Computed values

Calculations on a neutral missing gallium atom in Au1 Ga1 O2 (#194) (supercell size: 32 atoms, reference: pure elements) with PET-OMat-S (machine-learned potential) yield a ΔE$_{f}$ of 5.84 eV.

With DFT (PBEsol), we obtain for the tetragonal TiH$_{2}$(101) surface (5.0 Å thick) a surface energy γ of 1.54 J m-2.

With PBE+D3, we obtain for the (110) surface of Cu (Fm-3m) (9.0 Å film) a density of electronic states g(E) within roughly 0.2 eV on either side of the Fermi level of 0.343 states/eV per atom.

Calculations on Ge1 Mg1 O6 Ti2 (#146) with PBEsol+U yield an electron effective mass of 2.30 m_0.